The (40-1) surface plane of In2Se5 in C2/m (Se-terminated, with Se and In beneath) was studied in r²SCAN+rVV10, where its shift of the outer Se atoms toward the vacuum, relative to the slab midplane equals 0.00 angstrom. A C atom occupying an O lattice site (C(O)) in Na3SbO3 in I-43m (growth conditions most conducive to defect formation) was studied in r²SCAN with HSE06 band edges, where its formation energy with the Fermi level at midgap equals 4.32 eV. The (101) surface plane of C10H4O4Pb in P-1 (PbO-terminated, with PbH8C19O5 beneath, from the bulk band edges) was studied in r²SCAN+rVV10, where its IP equals 6.3 eV. Within r²SCAN, the (010) surface of NbO2 in P21/c (ending in O over O and Nb) is found to have a surface energy σ of 1.2 J/m².